Computed values

When an O atom (bonded to 2 In, 1 Ga and 1 Zn; 3.73 Å from the defect) at interstitial H (charge -1; as H on metal; nearest metals Zn at 1.6 Å, Zn at 1.8 Å, In at 2.7 Å, In at 2.7 Å and Zn at 3.2 Å) in amorphous-phase InGaZnO<sub>4</sub> is calculated with DFT-r2SCAN (remark: not checked against measurements; a learned potential made the glass; usually not the lowest form at this charge; includes a lasting rearrangement of the glass; without the cell's charged background, about 0.2 eV higher per unit of positive charge; with the core hole its sign may differ), the O 1s XPS binding energy shift (initial-state approximation) referenced to the mean of all O sites in the defect-free film is -0.55 eV and the O 1s binding energy shift without final-state effects, relative to the same atom in the absence of the defect is -0.12 eV.